Simulation summary

## alpha-Al2O3 (space group R-3c), C on Al's site next to Ge on Al's site, charge +1, spin 1/2, about C3 symmetry, nucleus: Al with 6 O at 1.82 to 2.16 Å, 2.99 Å from the atom with the most spin, mean of 3 alike
r²SCAN on HSE06 geometries results
remark: the isotropic part lacks core polarization
a_iso(²⁷Al): 6.18 MHz
²⁷Al anisotropic hyperfine constant b (A∥ = a + 2b): 1.18 MHz

## wurtzite aluminum nitride, vanadium incorporated on the aluminum sublattice, charge 0, spin 1, about C3v symmetry, nucleus: Al with 4 N at 1.88 to 1.90 Å, 3.12 Å from the atom with the most spin, mean of 3 alike
PBEsol on HSE06 geometries results
remark: the isotropic part lacks core polarization
a_iso(²⁷Al): 4.84 MHz
²⁷Al anisotropic hyperfine constant b (A∥ = a + 2b): 0.54 MHz